First-principles data

Q: What does r2SCAN give for a neutral zinc-site vacancy (site 4 of 4) in Zn8Hf3Sc (space group P3m1, trigonal) (36-atom cell, chemical potentials of the pure elements)?
A: The ΔEf is 2.00 eV.

Q: What does LDA give for a neutral indium-site vacancy (site 5 of 6) in GaIn3Se2S2 (space group P3m1, trigonal) (48 atoms per supercell) (remark: doubtful)?
A: The total spin magnetic moment of the cell is 0.326 Bohr magnetons and the maximum local spin moment is 0.042 Bohr magnetons.

Q: What does HSE06 give for substitutional bromine on the selenium site in NiY5Se4 (space group I4/m, tetragonal) (1 of 12 replaced)?
A: The substitution energy E_sub is 1.28 eV.

Q: What does SCAN+rVV10 give for the (110) facet of BiAuPd2 (space group Fm-3m, cubic) (9.3 Å thick film)?
A: The work function φ is 4.78 eV.

Q: What does PBEsol give for SnSeTe (space group C2, monoclinic)?
A: The mean atomic volume is 30.7 Å^3/atom.

Q: What does HSE06 give for the (10-10) facet of SnIrSc (space group P-62m, hexagonal) (13.0 Å thick film)?
A: The computed E_gap is 0.00 eV.

Q: What does PBEsol give for the (110) facet of NiIrTiSc (space group F-43m, cubic) (8.8 Å thick film)?
A: The specific surface energy is 1.63 J m⁻².

Q: What does PBEsol give for substitutional gallium on the tin site in calcium stannate (space group R-3, rhombohedral) (25% Ga substitution)?
A: The total spin magnetic moment of the cell is 1 Bohr magnetons and the maximum local spin moment is 0.158 Bohr magnetons.

Task: estimate the PET-MAD-S 1.6 (machine-learned potential) result for IrMoTaTi (space group F-43m, cubic).
Answer: polycrystalline longitudinal sound velocity 4.943 km/s, transverse acoustic velocity vT in polycrystalline form 2.636 km/s and elastic-constant Debye temperature TD 349.3 K

Q: What does PBEsol give for the (10-10) facet of Sn2Ir2Zn (space group P-3m1, trigonal) (11.3 Å thick film)?
A: The specific surface energy is 1.69 J m⁻².

Q: What does PBEsol give for Sr substituting for La (6-fold site) in La3Al2 (space group P4/mbm) (1 in 18)?
A: The substitution energy E_sub is 0.46 eV.

Q: What does r2SCAN+D3(BJ) give for the (001) facet of ScLiSi2O6 (space group C2/c, monoclinic) (10.1 Å thick film)?
A: The EA is 2.83 eV.

Q: What does r2SCAN-L give for Cd substituting for Mg in MgWPt2 (space group P4/mmm) (1 in 8)?
A: The mean density of states in a window of roughly ±0.4 eV centred on EF is 0.504 states/eV per atom.

Q: What does LAK give for a neutral native aluminum interstitial in Al2Zr3HfC2 (space group P3m1, trigonal) (32 atoms per supercell)?
A: The mean density of states in a window of roughly ±0.4 eV centred on EF is 0.290 states/eV per atom.

Task: estimate the PBEsol+DMFT result for substitutional rhenium on the gallium site in Heusler GaCo2Fe (1 of 8 replaced).
Answer: largest paramagnetic-state d-shell local moment at long times 2.570 Bohr magnetons and instantaneous d-shell moment (maximum over sites) 2.770 Bohr magnetons

Task: estimate the LDA+SOC result for ScZrNi2 (space group Fm-3m).
Answer: computed E_gap 0.00 eV

Task: estimate the HSE06 result for Cu substituting for Be in BaBePH (space group P3m1) (1 in 9).
Answer: computed largest energy gap near the Fermi level 1.322 eV and computed occupied-unoccupied gap 0.000 eV

Task: estimate the PBEsol result for the (11-20) surface of Ag2AuIn (space group P3m1) (4.5 Å film).
Answer: specific surface energy 0.88 J m⁻²

Task: estimate the optPBE-vdW result for the (001) facet of AlPtSc (space group Pnma, orthorhombic) (11.3 Å thick film).
Answer: work function φ 3.79 eV

Task: estimate the TASK result for HfGeO4 (space group P-421m).
Answer: computed Eg (direct) 4.335 eV

Task: estimate the MACE-MPA-0 (machine-learned potential) result for the (001) surface of Hf2NiC (space group Cmcm) (6.7 Å film).
Answer: specific surface energy 2.16 J m⁻²

Q: What does r2SCAN give for the (101) facet of InPt2Sc2 (space group P4/mbm, tetragonal) (12.1 Å thick film) (remark: doubtful)?
A: The mean density of states in a window of roughly ±0.2 eV centred on EF is 0.634 states/eV per atom.

Task: estimate the PET-OMat-S (machine-learned potential) result for a neutral native silicon interstitial in V2SiN2S2 (space group P-6m2, hexagonal) (28-atom cell, chemical potentials of the pure elements).
Answer: ΔEf 6.27 eV

Q: What does HSEsol give for a neutral palladium-on-yttrium antisite in Sn3Pd2PtY3 (space group P31m, trigonal) (27 atoms per supercell)?
A: The mean density of states in a window of roughly ±0.4 eV centred on EF is 0.389 states/eV per atom.

Q: What does PBEsol give for the (100) surface of Ta3WMo2 (space group Cmmm) (9.2 Å film)?
A: The specific surface energy is 2.87 J m⁻².

Q: What does PBEsol give for Ga2In4Sr3 (space group C2/m, monoclinic)?
A: The mean density of states in a window of roughly ±0.2 eV centred on EF is 0.395 states/eV per atom, the Voigt–Reuss–Hill shear modulus is 25.49 GPa, the Hill-averaged Young's modulus is 62.71 GPa, the VRH Poisson's ratio is 0.230, the polycrystalline longitudinal sound velocity is 3.559 km/s and the transverse acoustic velocity vT in polycrystalline form is 2.107 km/s.

Task: estimate the r2SCAN result for a neutral aluminum-site vacancy in Heusler AlFe2Ti (32-atom cell, chemical potentials of the pure elements) (remark: doubtful: it includes the strain energy of another functional's geometry).
Answer: ΔEf 3.58 eV

Q: What does PBEsol give for substitutional erbium on the bismuth site in rhombohedral perovskite AlBiO3 (1 of 8 replaced)?
A: The total spin magnetic moment of the cell is 3 Bohr magnetons and the maximum local spin moment is 2.841 Bohr magnetons.

Q: What does PET-OMat-S (machine-learned potential) give for SnAu5 (space group C2/m, monoclinic)?
A: The formation energy from the elements is -0.06 eV atom⁻¹.
In the lab, SnAu5 (ζ′, hcp, R32) shows a formation enthalpy of -34.8 kJ/mol, or -0.0601 eV/atom.

Task: estimate the r2SCAN+SOC result for substitutional lanthanum on the strontium site (next to 3 Au and 4 Cu) in CuAuSr2 (space group P21/m, monoclinic) (1 of 16 replaced) (remark: doubtful: it includes the strain energy of another functional's geometry).
Answer: substitution energy E_sub -0.02 eV

Task: estimate the SevenNet-l3i5 (machine-learned potential) result for BaRhBiO6 (space group P312).
Answer: frequency of the lowest Γ-point optical mode (negative values denote imaginary frequencies) 83.44 1/cm

Task: estimate the vdW-DF3-opt1 result for TaNbW2 (space group P4/mmm) (remark: doubtful: it includes the strain energy of another functional's geometry).
Answer: formation energy from the elements -0.08 eV atom⁻¹